Computed values

According to AM05, Hg on the Ga site in tetragonal GaHf2Zn2 (space group P4/mbm) (1 in 6) has a DOS within ~0.4 eV of E_F of 0.444 states/eV per atom.
At the AM05 level, Hg on the In site in tetragonal InMgPt2 (space group P4/mmm) (1 in 8) shows a DOS within ~0.4 eV of E_F of 0.276 states/eV per atom.
At the PBEsol level, a neutral vacancy on the vanadium sublattice in cubic Mn4MoV (space group F-43m) (24-atom cell) shows a DOS within ~0.4 eV of E_F of 1.365 states/eV per atom.
At the r²SCAN level, tetragonal AuBaGaZn2 (space group I4mm) shows a DOS within ~0.4 eV of E_F of 0.452 states/eV per atom.